Crystal	Symmetry	Functional	Maximum phonon frequency [cm-1]	Highest LO phonon frequency at Γ [cm-1]
AgHg$_{2}$AlSe$_{4}$	I$\bar{4}$2m	r2SCAN+rVV10	364	361